r2SCAN+rVV10 gives B2H6 adsorbed on TiN(111), with a full layer of O in the places of the next N, and H on one O in three (coverage 1.08 per nm², intact) (remark: an idealized termination) a d_min(H_ads···Ti_surf), nonbonded of 3.12 Å and a largest adsorption-induced change in B-H bond length of 0.006 Å.
r2SCAN+rVV10 predicts that SiH2(NEt2)2 adsorbed on hydroxylated anatase TiO2(001), with 4.7 terminal OH per nm² (0.39 intact molecules per nm²) (remark: the real surface's reconstruction is left out; at best metastable, as a reacted form is lower in r2SCAN+rVV10) has a d_min(H_ads···Ti_surf), nonbonded of 2.85 Å.